Simulation summary

Within LAK, Cu2NiSiO4 in P2/m (+0.8% uniaxial strain along [001]) is found to have a net spin moment of 0.25 Bohr magnetons per atom. Br4K2Sn in C2/m was studied in evGW0@r2SCAN, where its calculated energy gap equals 4.17 eV.